Simulation summary

Within optPBE-vdW, Li$_{10}$ZnAgCu$_{2}$ (space group C2, No. 5) (remark: doubtful: it includes the strain energy of another functional's geometry) is found to have an energy of mixing from Li5AgCu and Li5ZnCu in the Imm2 structure of -3.783 meV/atom.